Simulation summary

PBEsol gives the Sn-doped Σ5 (001) twist grain boundary of fcc Ir (solute coverage 1.35 atoms/nm²) (remark: the same calculation in r2SCAN missed its lab check) an energy change on moving the solute from its most stable bulk Ir site to the most stable segregation site (negative if bound) of -0.93 eV.